[r2SCAN + T-matrix and Boltzmann transport] tetragonal germanium(IV) oxide, point defect Hf_Ge, neutral charge state, isotropic average (remark: this method missed its lab check): concentration of defects at which the phonon thermal conductivity at 300 K falls by 10% = 1.9e+19 cm^-3, concentration of defects at which the phonon thermal conductivity at 300 K falls by 50% = 3.3e+20 cm^-3
[r2SCAN-D4//ωB97X-D3(BJ)] gas-phase EI fragmentation pathway CF3SO3H + e⁻ → CF3SO3 + H⁺ + 2e⁻, parent molecule: trifluoromethanesulfonic acid (remark: not checked against measurements): thermochemical onset at 0 K = 17.87 eV
[optB88-vdW//r2SCAN+rVV10] clean Si0.5Ge0.5(100)-p(2×2) with buckled dimers, reaction SiH2Cl2 → SiH2Cl* + Cl*, in-plane cell area 1.22 nm² (remark: not checked against measurements; one random arrangement of the alloy): E(adsorbed products) − E(separated reactants) = -1.73 eV
[ωB97X-D3(BJ)] gaseous SiMe3(NHMe)⁺, doublet, cation of: trimethyl(methylamino)silane: shortest centre–ligand Si–C bond distance = 1.845 Å, longest Si(center)–C(ligand) distance = 1.851 Å, interatomic distance d(Si-N) = 1.868 Å, minimum C-Si-C angle = 114 °, largest C–Si–C bond angle = 115 °, minimum bond angle θ(C–Si–N) = 103 °